DFT results

| Compound | Space group | Method | Nearest neighbours (Ti–I) [Å] | Nearest neighbours (Cs–I) [Å] |
|---|---|---|---|---|
| Cs2TiI5 | I4mm | r²SCAN+U+rVV10 | 2.60 | 3.99 |